DFT results

Formula	Symmetry	Theory	Real relative permittivity (n² − k²) at 633 nm	Optical dielectric constant (imaginary part, 633 nm)
SnIr4Mg3	Pmmm	r2SCAN	-0.84	17
Cu2TlSe2	I4/mmm	r2SCAN	10	3.3
PdZr3Sc3Te2	P-62m	r2SCAN	-0.17	21
ZnRhNiBa	R3m	r2SCAN	1.4	15
InAgLa2	Fm-3m	r2SCAN	-0.94	18
Zn3RhCa2	P63/mmc	r2SCAN	-6.6	15
SmLi3Sb2	P-3m1	r2SCAN	10	14
InAu6Zr2	C2/m	r2SCAN	3.1	23
Ir5PdAl6	Cmmm	r2SCAN	-1.4	13
BiSc4AsSe2	P2/m	r2SCAN	5.5	9.1
Nb2Ga3	P4/m	r2SCAN	1.9	21
NbTi3	Pmmn	r2SCAN	0.72	28
HfRu2Ge	Fm-3m	r2SCAN	24	20
RuCo2ZrB	P4/mmm	r2SCAN	19	23
La2Mg6Zn3	P-62m	r2SCAN	-11	16
GaAu2CuSc4	R-3m	r2SCAN	3.0	10